Calculated properties

PBEsol gives the band of the antisymmetric Si-O stretch of O bonded to two Si (one mode per cell) at the reacting site before the step O-SiMe3* + Si2Cl6 → O-Si(SiCl3)Cl2* + SiMe3Cl (earlier: SiMe3(NMe2) binds at O-H and loses NMe2 as HNMe2; SiCl3 = trichlorosilyl) on α-cristobalite SiO2(101) with a single-silanol density of 4.9 nm⁻² (simulation cell of 1.6 nm²) (remark: not checked against measurements) an infrared intensity (per cell, field normal to the surface) of 360 km/mol.
optB88-vdW//rev-vdW-DF2 gives Al(CH3CH(CH2)CH3)2(dmap) adsorbed on Al/Cu-terminated θ-CuAl2(101) (dmap: 1-dimethylamino-2-propoxide) (remark: the same calculation in rev-vdW-DF2 missed its lab check on binding energies) a harmonic free energy of adsorption at 10 Pa (200 °C) of -0.39 eV, a harmonic free energy of adsorption at 10 Pa (300 °C) of -0.09 eV and a harmonic free energy of adsorption at 10 Pa (400 °C) of 0.21 eV.
rev-vdW-DF2 gives gaseous Cr(C10H12O)(CO)3 (C10H12O has SMILES OC1CCCc2ccccc21) (from the crystal with space group P21/c, 8 formula units per primitive cell) a dipole moment of 5.85 D and a mean Cr-C bond length of 2.086 Å.
r2SCAN gives intragranular diffusion of Ti in bulk Mo (remark: this method missed its lab check) a migration barrier of the pair of substitutional Ti and a vacancy on Mo sites of 1.49 eV.
HSE06-D3(BJ)//r2SCAN+rVV10 gives the reaction Al(SCH3)2* + F* + CH3SH(g) → Al(SCH3)3* + HF(g) at a top Al atom (originally bonded to 3 O and 3 F) on fluorinated α-Al2O3(0001), with 15.3 F per nm² (1.37 nm² cell) (remark: not checked against measurements; a state may be metastable) a reaction energy of the ligand's uptake of 1.87 eV.
DD-PBE0 on HSE06 geometries gives the Fe-F pair (Fe(Ga)–F(N)) in wurtzite gallium(III) nitride (charge +1, spin 2, about Cs symmetry, nucleus: Ga with 4 N at 1.91 to 1.96 Å, 3.22 Å from the atom with the most spin, mean of 2 alike) (remark: the isotropic part lacks core polarization) an isotropic ⁶⁹Ga hyperfine coupling a of 16.3 MHz and an axial ⁶⁹Ga hyperfine coupling b (A∥ = a + 2b) of 1.16 MHz.
transition-state theory with Eckart tunneling on PW6B95-D3(BJ)//ωB97X-D3(BJ) predicts that the gas-phase reaction Ru(C2H5)Cp(CO)2 + cyclo[OSiH2OSiH2OSiH2OSiH2] → Ru(OSiH2OSiH2OSiH2OSiH2CH2CH3)Cp(CO)2 (second reactant: a molecular model of a siloxane ring of four Si; surface modeled: silica) (remark: not checked against measurements) has a log10 of the rate constant in cm³ molecule⁻¹ s⁻¹ (100 °C, high-pressure limit) of -47.5, a log10 of the rate constant in cm³ molecule⁻¹ s⁻¹ (200 °C, high-pressure limit) of -41.1, a log10 of the rate constant in cm³ molecule⁻¹ s⁻¹ (300 °C, high-pressure limit) of -36.8 and a log10 of the rate constant in cm³ molecule⁻¹ s⁻¹ (400 °C, high-pressure limit) of -33.8.
HSE06 predicts that the O-Mg pair (O(i)–Mg(Si)) in 4H-carborundum (most stable configuration of each charge state) (remark: not checked against measurements) has a relaxation volume (charge 0) of 15.9 Å³, a slope of the formation energy with tensile biaxial strain in the (001) plane (charge 0) of -335 meV/%, a slope of the formation energy with tensile strain under uniaxial stress along [100] (charge 0, minimum over orientations) of -139 meV/% and a slope of the formation energy with tensile strain under uniaxial stress along [100] (charge 0, maximum over orientations) of -120 meV/%.
optB88-vdW//rev-vdW-DF2 predicts that the decomposition of chemisorbed or physisorbed SiCl2 to surface-bound SiCl and Cl on Co/Si-terminated CoSi2(110) (remark: the same calculation in rev-vdW-DF2 missed its lab check) has an activation barrier from the adsorbed reactant of 0.47 eV and an energy of the transition state relative to the gas-phase reactant of -1.68 eV.
r2SCAN+rVV10 predicts that a single W adatom on Al(111) with Ge in a quarter of its top layer (remark: the adatom is metastable, as it's lower once it enters or rearranges the surface; functionals disagree on its spin; the added element's arrangement is assumed) has a distance to the nearest Ge atom (at its lowest site) of 2.38 Å, a height above the clean surface's outermost atom (at its lowest site) of 1.35 Å and a magnitude of its Hirshfeld spin moment (at its lowest site) of 1.26 μB.
r2SCAN with half a core hole gives an O atom (neighbours Ga at 1.87 Å (which has 4 O), Ga at 1.88 Å (4 O), In at 2.21 Å (5 O)) in InGaZnO4 (amorphous, quench rate = 3 K/ps) (quenched sample no. 6, free of defects, convolved with a 1 eV broadening function, energies calibrated on the observed peak of ZnO) (remark: such values missed their lab check; a learned potential made the glass) an onset of the O K-edge absorption (where the cross-section reaches 0.25 Mb) of 532.15 eV, a centroid of the O K-edge absorption (over 528 to 548 eV) of 538.87 eV, a peak energy of the O K-edge absorption (1st of 2 peaks) of 535.7 eV and a peak energy of the O K-edge absorption (2nd of 2 peaks) of 539.0 eV.
PW6B95-D3(BJ)//ωB97X-D3(BJ) predicts that gaseous Ir(SiH3)2Cl3 (remark: a species has a lower, rearranged form; strong spin-orbit coupling is left out) has an energy of the triplet relative to the singlet of 28.4 kJ/mol.
r2SCAN gives Sn substituted at the Ti position in non-crystalline Ti38B25N37 (mean across local environments, one per site) (remark: a learned potential made the glass) a Bader charge of Sn of 0.82 e, a Bader volume of Sn of 18.2 Å³, a magnetic moment of Sn of 0 μB and a distance from Sn to its nearest atom of 2.17 Å.
r2SCAN on HSE06 geometries predicts that a substitutional Bi impurity in elemental silicon-I (charge 0, spin 1/2, about Td symmetry, nucleus: Si with 4 Si at 2.35 to 2.36 Å, 5.78 Å from the atom with the most spin, mean of 12 alike) (remark: the cell is far too small for this state) has a net spin on the atom (in its Voronoi cell) of 0.004 electrons.
PBE0-D3(BJ)//ωB97X-D3(BJ) gives the gas-phase dissociation NbCl5(NCMe) → NbCl4(NCMe) + Cl (NCMe: acetonitrile) (remark: not checked against measurements) a bond dissociation energy at 0 K of 2.84 eV.
LAK on r2SCAN geometries gives an In atom (bonded to 6 O; 3.50 Å from the defect) at interstitial H (charge -1; as H on metal; nearest metals In at 1.9 Å, In at 2.8 Å, In at 2.8 Å, In at 3.1 Å and In at 3.5 Å) in amorphous In2O3 (remark: such values missed their lab check, which had only other elements; a learned potential made the glass; usually not the lowest form at this charge) a quadrupole coupling C_Q of ¹¹⁵In of 128 MHz.
r2SCAN gives Fe on Ga's site with added H near the interface of Al2O3 on GaN(0001) (3.4 Å into the GaN from interface 1, the Ga face, (0001), of GaN against Al2O3) (remark: one site in one model; the passivant doesn't stay bonded at the defect; its depth differs with its charge; not checked against measurements) a binding energy (positive if bound) relative to a free H atom (charge +1 before and after) of 2.72 eV and a binding energy (positive if bound) relative to a free H atom (Fermi level at the VBM of GaN) of 2.72 eV.
LAK on r2SCAN geometries predicts that a Ga atom (bonded to 5 O; 2.45 Å from the defect) at interstitial H (charge +1; as a hydroxyl; nearest metals Ga at 2.3 Å, Ga at 2.5 Å, In at 2.8 Å, Ga at 2.8 Å and In at 3.3 Å) in amorphous In-Ga oxide (In:Ga = 1:5) (remark: such values missed their lab check; a learned potential made the glass; includes a lasting rearrangement of the glass) has a quadrupole coupling C_Q of ⁷¹Ga of 18.7 MHz.
RPBE//rev-vdW-DF2 predicts that Al(C2H5)3 adsorbed on Al-terminated Al3Ti(110) precovered with 17.9 Ti per nm² (1.4 nm² cell) (remark: the same calculation in rev-vdW-DF2 missed its lab check on clean surfaces; the program warned about an electronic state; an adsorbed state may be short-lived; it may split as it lands) has an adsorption energy (negative if bound) of -1.79 eV.
r2SCAN on HSE06 geometries gives the Ga-Cl pair (Ga(Zr)–Cl(O)) in monoclinic zirconium oxide (charge -1, spin 1/2, on the O site with 3 Zr at a mean 2.09 Å, about C1 symmetry, nucleus: Zr with 6 O at 2.12 to 2.29 Å and 1 Cl at 2.51 Å, with the most spin) (remark: hardly checked against measurements for such a metal; this charge is never the stable one; much of the isotropic part may be the PAW potential's error; the isotropic part is numerically unsure by about 3 MHz; the orbital term is left out, and may be large; the isotropic part lacks core polarization; in a test radical the isotropic part was over 25% off the all-electron value) an isotropic ⁹¹Zr hyperfine coupling a of 44.8 MHz.
rev-vdW-DF2 gives an ordered monolayer of the carboxylic acid C12H25NO2 (R-COOH → RCOO* + H*, R = 11-aminoundecyl, H* on a surface anion) on clean wz-ZnO(10-10) surface (Γ = 2.98 molecules nm⁻², 1/cell) (remark: this kind of calculation missed its lab check; such tilts were far too large) a tilt of the tails from the surface normal of 57 degrees.
RPBE on r2SCAN geometries predicts that Al-site Sn in AlIr [Pm-3m, cubic] (remark: not checked against measurements) has a solution energy (against bulk Sn and bulk Al) of 3.16 eV.
r2SCAN predicts that a Zn atom (with a share of the trapped electrons; neighbours O at 1.92 and 1.98 Å; nearest metal Zn at 2.40 Å; 2.07 Å from the defect) at an O vacancy holding one H (charge -1; as H on metal; the missing O was bonded to 1 In and 3 Zn; nearest metals Zn at 1.9 Å, Zn at 2.1 Å, In at 2.3 Å, Zn at 2.4 Å and Zn at 2.8 Å) in a-In-Zn-O (cation ratio In:Zn = 1:2) (remark: a learned potential made the glass; it may ionize in a larger cell; metals trap two of the electrons, and in HSE06 such forms are almost never as stable as charge +1) has a gain of s electrons in the atom's sphere (relative to the same atom without the defect) of 0.11.
harmonic transition-state theory on RPBE//rev-vdW-DF2 predicts that the decomposition of chemisorbed or physisorbed SiF2I2 to surface-bound SiF2I and I on Si/Ti-terminated Ti5Si3(0001) (remark: the program warned about an electronic state; it probably has a faster way to split) has a log10 of the backward rate constant in s⁻¹ (300 °C, per site at unit coverages) of -4.7 and a log10 of the reaction probability per collision from the gas (300 °C) of 0.0.
HSE06 on r2SCAN geometries gives a Zn atom (bonded to 4 O at 1.89 to 2.09 Å) in a-In-Zn-O (cation ratio In:Zn = 1:3) (pristine, quenched model 7) (remark: such values missed their lab check; a learned potential made the glass) a quadrupole coupling C_Q of ⁶⁷Zn of 25.4 MHz.
r2SCAN+rVV10 gives the reaction P-O + CH3OH → P-OCH3 + H-O of one molecule with one P-O bond in P-doped amorphous SiO2 (PSG) with eight Si atoms for every P atom (simulation cell Si32P4O74) (at one 1.56 Å bond picked as typical, with the attacked P bonded to 4 O, and the leaving O to 1 P and 1 Si at an angle of 144° to the bond, before the molecule comes) (remark: the glass is a bond-switching model) a Bader charge of the attacked P of 3.77 e and a Bader charge of the leaving O of -1.60 e.
HSE06 predicts that the Cu-Al pair (Cu(i)–Al(Hf)) in monoclinic hafnium dioxide (+3 charge state, S = 1/2, symmetry close to C1) has a net spin on all the Al atoms of 0.00 electrons, a net spin on all the Cu atoms of 0.00 electrons, a net spin on all the Hf atoms of -0.03 electrons and a net spin on all the O atoms of 1.04 electrons.
HSE06 predicts that an O vacancy with added 2 F near the interface of HfO2/SiO2 on Si(001) (0.1 Å into the amorphous SiO2 from interface 1, the upper (001) face of Si against SiO2) (remark: one site in one model; not checked against measurements) has a passivation reaction energy (negative if exothermic) exchanging atoms with F2 molecules (Fermi level at mid-gap of Si) of -7.75 eV and a passivation reaction energy (negative if exothermic) from 2 HF, releasing H2 (Fermi level at mid-gap of Si) of -1.94 eV.
r2SCAN gives tantalum trialuminide [I4/mmm, tetragonal] (D0₂₂, shear on (001) along [010] at 8 GPa confining pressure, other stresses relaxed, stress and strain zeroed at the hydrostatic state) a lowest phonon frequency (over a small supercell's wavevectors without the translations, negative if imaginary, at 14% shear strain) of 2.98 THz and a lowest phonon frequency (over a small supercell's wavevectors without the translations, negative if imaginary, at 21% shear strain) of 1.12 THz.
transition-state theory with Eckart tunneling on CCSD(T)//ωB97X-D3(BJ) gives the homogeneous gas-phase protolytic reaction between Zr(OH)F3 and H2O producing Zr(OH)2F2 and HF (remark: the same calculation in ωB97M-V missed its lab check on rates; its basis overbinds saddles with such heavy atoms, so the barrier is probably too low) a log10 of the rate constant in cm³ molecule⁻¹ s⁻¹ (100 °C, high-pressure limit) of -15.1, a log10 of the rate constant in cm³ molecule⁻¹ s⁻¹ (200 °C, high-pressure limit) of -14.1, a log10 of the rate constant in cm³ molecule⁻¹ s⁻¹ (300 °C, high-pressure limit) of -13.8 and a log10 of the rate constant in cm³ molecule⁻¹ s⁻¹ (400 °C, high-pressure limit) of -13.5.
LC-ωPBE-D3(BJ)/SMD//B3LYP-D4 predicts that the aqueous cleavage of the Si-Ge bond of SiH-Ge at a corner of a ten-atom cage cut from silicon and capped with H, as on a (111) face, with Si elsewhere (a cluster model of SiGe) by HF (extra explicit waters: 3, etchant: 1 M, mechanism: associative) (remark: this method missed its lab check) has a Gibbs energy of the reactant complex relative to the separated reactants (25 °C) of 26.1 kJ/mol, a Gibbs energy of the first transition state relative to the separated reactants (Si-F forms and H transfer, 25 °C) of 97.6 kJ/mol, a Gibbs energy of the first intermediate relative to the separated reactants (adduct, 25 °C) of 90.9 kJ/mol, a Gibbs energy of the second intermediate relative to the separated reactants (with the bond broken and a new group on the center, 25 °C) of 106.9 kJ/mol, a Gibbs energy of the third transition state relative to the separated reactants (H transfer, 25 °C) of 104.5 kJ/mol and a Gibbs energy of the product complex relative to the separated reactants (25 °C) of 3.6 kJ/mol.
LC-ωPBE-D3(BJ)/SMD//B3LYP-D4 gives low-k OSG Si-O scission by OH⁻(aq) with N(CH3)4⁺(aq) (cluster model Si(OSiH3)(CH3)2-OSiH3) (3 additional explicit water molecules, 1 M preassociated etchant, associative pathway) (remark: this method missed its lab check) a Gibbs energy of the reactant complex relative to the separated reactants (25 °C) of 27.4 kJ/mol, a Gibbs energy of the first transition state relative to the separated reactants (Si-O forms, 25 °C) of 63.6 kJ/mol, a Gibbs energy of the intermediate relative to the separated reactants (adduct, 25 °C) of 39.7 kJ/mol, a Gibbs energy of the second transition state relative to the separated reactants (Si-O breaks, 25 °C) of 52.8 kJ/mol and a Gibbs energy of the product complex relative to the separated reactants (25 °C) of -5.2 kJ/mol.